r2SCAN run on cesium lutetium copper selenide CsLu2Cu3Se5 (Cmcm, #63) finished: density = 6.99 g/cm³, energy above competing phases = 14 meV/atom, cohesive energy = 4.32 eV/atom
HSE06 run on intermetallic NaBaSn (Imm2, #44) finished: calculated least direct gap = 0.35 eV